Computed values

Within r2SCAN linear response, Monte Carlo, the barium copper oxide BaCuO$_2$ [P4$_2$/mmc] is found to have a Néel temperature from linear-response theory of 286 K.
Experimentally, Fe2O5P (α, Pnma) has a Néel temperature of 218 K (magnetic measurements). Fe$_2$O$_5$P [I4$_1$md] (transition: Néel) was studied in r2SCAN+U linear response, Monte Carlo, where its Néel temperature from linear-response theory equals 358 K.